DFT results

Compound	Symmetry	System	Theory	Result
Cu6SiO8	F-43m	-	hybrid DFT (HSE06)	largest atomic spin magnetic moment 0.662 Bohr magnetons
Nb3Ta2Mo2	R-3m	on the lattice of Nb3W2Mo2	optB86b-vdW	calculated bandgap 0.00 eV